Calculated properties

crystal  theory  Sc–H internuclear separation for the new bond in the first-listed product [Å]  Mayer bond order of the first product's new scandium–hydrogen bond  charge on Sc in the first product from Hirshfeld population analysis [e]  Si–Br internuclear separation for the new bond in the second-listed product [Å]  BO_Mayer(Si–Br) of the new bond in product 2  Hirshfeld atomic charge of Si in the second reaction product [e]
gas-phase ligand-exchange reaction ScH$_{2}$Br + SiH$_{4}$ → ScH$_{3}$ + SiH$_{3}$Br  ωB97X-D3(BJ)  1.82  0.96  0.73  2.21  1.13  0.31